{"formula": "free-standing h-BN monolayer with one hexagonal ring removed and its 6 rim atoms each terminated with one H, plus one Sr adatom", "case": "at the transition state for passing through", "xc": "r²SCAN+rVV10", "shortest Sr-B distance [Å]": 2.68, "deformation energy of the sheet [eV]": 2.48}